Formula & Symmetry & Functional & Result \\
\hline
MgRhTl & Pmma & r2SCAN meta-GGA & density 8.92 g/cm³; cohesive energy 3.30 eV/atom; states at Fermi level 0.543 per eV per atom \\
ordered Ge$_{0.2}$Si$_{0.8}$ & I4$_{1}$/a & r2SCAN meta-GGA & density 2.99 g/cm³; energy above competing phases 4 meV/atom; cohesive energy 4.51 eV/atom \\
NpPt3 & P63/mmc & DFT (PBEsol) & density 19.86 g/cm³; energy above competing phases 20 meV/atom; states at Fermi level 3.02 per eV per atom \\
SrGa$_{2}$B$_{2}$O$_{7}$ & Cmcm & r2SCAN meta-GGA & density 4.29 g/cm³; energy above competing phases 5 meV/atom; cohesive energy 5.88 eV/atom \\